Calculations on gaseous Cu(OH)(dmap) (name: (1-dimethylamino-2-propoxo)(hydroxo)copper) with ωB97M-V//ωB97X-D3(BJ) (remark: not checked against measurements; a ground state's spin is unsure; the ion is at best metastable) yield an adiabatic ionization energy of 8.26 eV.